Ga$_2$HfO$_5$ (Cmcm) by r2SCAN meta-GGA => energy of formation -2.64 eV per atom
spinel Ti$_2$SiN$_4$ by r2SCAN meta-GGA => energy of formation -1.40 eV per atom
NiW2O6 (P42/mnm) by r²SCAN+U => energy of formation -1.91 eV per atom
Nb$_2$FeC (P6$_3$/mmc) by r2SCAN meta-GGA => energy of formation -0.19 eV per atom
ZrAu2AsP (P21/m) by r²SCAN+rVV10 => energy of formation -0.59 eV per atom
LiBe$_3$BO$_5$ (Pmn2$_1$) by r2SCAN meta-GGA => energy of formation -2.80 eV per atom
Sn$_2$SiO$_4$ (P2) by r²SCAN+rVV10 => energy of formation -2.11 eV per atom
Hf$_2$PtSi$_2$ (P2$_1$/m), no spin by r2SCAN meta-GGA => energy of formation -0.96 eV per atom
yttrium monocarbide (YC) (I4/mmm) by r²SCAN+rVV10 => energy of formation -0.18 eV per atom
Ru$_3$O$_4$ (P2$_1$/c) by r2SCAN meta-GGA => energy of formation -0.92 eV per atom
cubic tetraarsenic hexoxide by HSE06+D3 => energy of formation -1.19 eV per atom [lab value: formation enthalpy = -314 kcal/mol (octahedral, 298 K)]
LaMnHfO$_5$ (Pbam) by r²SCAN+U => energy of formation -3.28 eV per atom
Y$_4$B$_3$ (Pmma) by r2SCAN meta-GGA => energy of formation -0.38 eV per atom
Mo2PdCu (P4/nmm) by r2SCAN meta-GGA => energy of formation 0.07 eV per atom
Ca2Ga(CN2)2N (Cm) by r2SCAN meta-GGA => energy of formation -0.89 eV per atom
Ba2Sb2O5 (Pnma) by r2SCAN meta-GGA => energy of formation -2.28 eV per atom